Computed values

- WMoCuAl5 (space group P4/mmm, no. 123), substitutional Co impurity at the Cu site (Co_Cu), 1 in 4: PBE length of lattice vector a 3.783 Å, c 8.249 Å, ⟨d⟩ from the doped site to its 12 NNs 2.702 Å, volume change per atom -0.186 %
- ε-hafnium dihydride, substitutional W impurity at the Hf site (W_Hf), 1 in 16: LDA (remark: doubtful: it includes the strain energy of another functional's geometry) ΔE_sub 2.78 eV
- YHfTi2 (space group Pmm2, no. 25): AM05 atomic volume 21.3 A^3/atom
- GeSb2Te4 (space group R3m), sheet, 1 layer: LDA (remark: doubtful) electron affinity (EA) 4.91 eV